Computed values

| Crystal | Symmetry | System | Functional | ¹⁴N nuclear quadrupole coupling constant [MHz] | N↑ − N↓ in the atom's Voronoi cell [electrons] |
|---|---|---|---|---|---|
| beta-Si3N4 | - | Cd_Si center, charge -1, spin 1/2, about Cs symmetry, nucleus: N with 2 Si at 1.73 Å and 1 Cd at 2.14 Å, with the most spin | r2SCAN on HSE06 geometries | 4.33 | 0.694 |
| wurtzite GaN | P6_3mc | Si_Ga-Mn_Ga associate, charge +1, spin 2, about Cs symmetry, nucleus: N with 1 Mn at 1.94 Å and 3 Ga at 1.95 to 1.98 Å, 1.94 Å from the atom with the most spin | r2SCAN on HSE06 geometries | 0.74 | -0.022 |